First-principles data

r2SCAN+rVV10 shifted to the HSE06 gap gives C26H30O10 (space group P-1) a direct optical absorption onset E_onset at 1 μm⁻¹ of 3.26 eV, a computed absorption onset relative to the band gap of 0.10 eV, a direct optical absorption onset E_onset at 10 μm⁻¹ of 3.45 eV, an optical absorption coefficient for vertical transitions at a wavelength of 589 nm of 0.00 per μm and a theoretical maximum power conversion efficiency of a 0.5 μm thick solar cell from direct absorption of 2.4 %.
r2SCAN shifted to the HSE06 gap gives Be2O7Rb2Si2 (space group Pnn2) a direct optical absorption onset E_onset at 1 μm⁻¹ of 7.48 eV, a computed absorption onset relative to the band gap of 1.25 eV, a direct optical absorption onset E_onset at 10 μm⁻¹ of 8.18 eV, an optical absorption coefficient for vertical transitions at a wavelength of 589 nm of 0.00 per μm and a theoretical maximum power conversion efficiency of a 0.5 μm thick solar cell from direct absorption of 0.0 %.
r2SCAN+rVV10 shifted to the HSE06 gap predicts that C14H16N14Zn (space group C2/m) has a direct optical absorption onset E_onset at 1 μm⁻¹ of 5.07 eV, a computed absorption onset relative to the band gap of 0.29 eV, a direct optical absorption onset E_onset at 10 μm⁻¹ of 5.74 eV, an optical absorption coefficient for vertical transitions at a wavelength of 589 nm of 0.00 per μm and a theoretical maximum power conversion efficiency of a 0.5 μm thick solar cell from direct absorption of 0.0 %.
r2SCAN+U shifted to the HSE06 gap predicts that Mn5Ti3O16 (space group Cm) has a direct optical absorption onset E_onset at 1 μm⁻¹ of 3.38 eV, a computed absorption onset relative to the band gap of 0.10 eV, a direct optical absorption onset E_onset at 10 μm⁻¹ of 3.70 eV, an optical absorption coefficient for vertical transitions at a wavelength of 589 nm of 0.00 per μm and a theoretical maximum power conversion efficiency of a 0.5 μm thick solar cell from direct absorption of 1.7 %.
r2SCAN+rVV10 shifted to the HSE06 gap gives Cl6GaKTl2 (space group P-3m1) a direct optical absorption onset E_onset at 1 μm⁻¹ of 5.34 eV, a computed absorption onset relative to the band gap of 0.83 eV, a direct optical absorption onset E_onset at 10 μm⁻¹ of 5.52 eV, an optical absorption coefficient for vertical transitions at a wavelength of 589 nm of 0.00 per μm and a theoretical maximum power conversion efficiency of a 0.5 μm thick solar cell from direct absorption of 0.0 %.
r2SCAN shifted to the HSE06 gap predicts that MgSn2O2(PO4)2 (space group Fdd2) has a direct optical absorption onset E_onset at 1 μm⁻¹ of 5.05 eV, a computed absorption onset relative to the band gap of 0.27 eV, a direct optical absorption onset E_onset at 10 μm⁻¹ of 6.37 eV, an optical absorption coefficient for vertical transitions at a wavelength of 589 nm of 0.00 per μm and a theoretical maximum power conversion efficiency of a 0.5 μm thick solar cell from direct absorption of 0.0 %.
r2SCAN+rVV10 shifted to the HSE06 gap predicts that ClGaO (space group Pmmn) has a direct optical absorption onset E_onset at 1 μm⁻¹ of 5.62 eV, a computed absorption onset relative to the band gap of 0.27 eV, a direct optical absorption onset E_onset at 10 μm⁻¹ of 6.14 eV, an optical absorption coefficient for vertical transitions at a wavelength of 589 nm of 0.00 per μm and a theoretical maximum power conversion efficiency of a 0.5 μm thick solar cell from direct absorption of 0.0 %.
r2SCAN shifted to the HSE06 gap predicts that AgBi4F13 (space group I-4) has a direct optical absorption onset E_onset at 1 μm⁻¹ of 5.74 eV, a computed absorption onset relative to the band gap of 0.08 eV, a direct optical absorption onset E_onset at 10 μm⁻¹ of 6.66 eV, an optical absorption coefficient for vertical transitions at a wavelength of 589 nm of 0.00 per μm and a theoretical maximum power conversion efficiency of a 0.5 μm thick solar cell from direct absorption of 0.0 %.
r2SCAN+rVV10 shifted to the HSE06 gap predicts that C12H6Cl4 (space group C2/c) has a direct optical absorption onset E_onset at 1 μm⁻¹ of 4.18 eV, a computed absorption onset relative to the band gap of 0.18 eV, a direct optical absorption onset E_onset at 10 μm⁻¹ of 4.40 eV, an optical absorption coefficient for vertical transitions at a wavelength of 589 nm of 0.00 per μm and a theoretical maximum power conversion efficiency of a 0.5 μm thick solar cell from direct absorption of 0.0 %.
r2SCAN+rVV10 shifted to the HSE06 gap gives CaHIO (space group C2/m) a direct optical absorption onset E_onset at 1 μm⁻¹ of 5.18 eV, a computed absorption onset relative to the band gap of 0.24 eV, a direct optical absorption onset E_onset at 10 μm⁻¹ of 5.90 eV, an optical absorption coefficient for vertical transitions at a wavelength of 589 nm of 0.00 per μm and a theoretical maximum power conversion efficiency of a 0.5 μm thick solar cell from direct absorption of 0.0 %.
r2SCAN+rVV10 shifted to the HSE06 gap gives C15H19NO4 (space group P-1) a direct optical absorption onset E_onset at 1 μm⁻¹ of 4.42 eV, a computed absorption onset relative to the band gap of 0.08 eV, a direct optical absorption onset E_onset at 10 μm⁻¹ of 4.54 eV, an optical absorption coefficient for vertical transitions at a wavelength of 589 nm of 0.00 per μm and a theoretical maximum power conversion efficiency of a 0.5 μm thick solar cell from direct absorption of 0.0 %.
r2SCAN shifted to the HSE06 gap predicts that α-AlBaF5 has a direct optical absorption onset E_onset at 1 μm⁻¹ of 10.17 eV, a computed absorption onset relative to the band gap of 0.16 eV, a direct optical absorption onset E_onset at 10 μm⁻¹ of 10.92 eV, an optical absorption coefficient for vertical transitions at a wavelength of 589 nm of 0.00 per μm and a theoretical maximum power conversion efficiency of a 0.5 μm thick solar cell from direct absorption of 0.0 %.
r2SCAN+U shifted to the HSE06 gap predicts that CoLa3O6 (space group Cmc21) has a direct optical absorption onset E_onset at 1 μm⁻¹ of 3.43 eV, a computed absorption onset relative to the band gap of 0.12 eV, a direct optical absorption onset E_onset at 10 μm⁻¹ of 4.04 eV, an optical absorption coefficient for vertical transitions at a wavelength of 589 nm of 0.00 per μm and a theoretical maximum power conversion efficiency of a 0.5 μm thick solar cell from direct absorption of 1.3 %.
r2SCAN shifted to the HSE06 gap predicts that CsF6HfIn (space group P312) has a direct optical absorption onset E_onset at 1 μm⁻¹ of 5.08 eV, a computed absorption onset relative to the band gap of 0.22 eV, a direct optical absorption onset E_onset at 10 μm⁻¹ of 5.08 eV, an optical absorption coefficient for vertical transitions at a wavelength of 589 nm of 0.00 per μm and a theoretical maximum power conversion efficiency of a 0.5 μm thick solar cell from direct absorption of 0.0 %.
r2SCAN shifted to the HSE06 gap gives Ba3Ca2FO12P3 (space group P63/m) a direct optical absorption onset E_onset at 1 μm⁻¹ of 7.68 eV, a computed absorption onset relative to the band gap of 0.74 eV, a direct optical absorption onset E_onset at 10 μm⁻¹ of 8.01 eV, an optical absorption coefficient for vertical transitions at a wavelength of 589 nm of 0.00 per μm and a theoretical maximum power conversion efficiency of a 0.5 μm thick solar cell from direct absorption of 0.0 %.
r2SCAN shifted to the HSE06 gap gives B3Na2O8Sb (space group P21/c) a direct optical absorption onset E_onset at 1 μm⁻¹ of 6.26 eV, a computed absorption onset relative to the band gap of 0.41 eV, a direct optical absorption onset E_onset at 10 μm⁻¹ of 6.77 eV, an optical absorption coefficient for vertical transitions at a wavelength of 589 nm of 0.00 per μm and a theoretical maximum power conversion efficiency of a 0.5 μm thick solar cell from direct absorption of 0.0 %.